r2SCAN+rVV10 run on Tl2SnF2Cl4 [#12], ε_biax = +1% in the (001) plane finished: d_max from Tl to its first coordination shell = 2.906 Å, lattice strain Δd/d0 of the (001) planes = -1.116 %
PBEsol run on Rb2TlTb3S6 [#12], at a pressure of 1 GPa finished: d_max from Tl to its first coordination shell = 3.203 Å, ΔV/V = -2.064 %
HSE06 run on KTlAu2I4 [#23], ε_biax = -3.6% in the (010) plane finished: d_max from Tl to its first coordination shell = 4.411 Å, lattice strain Δd/d0 of the (010) planes = 3.379 %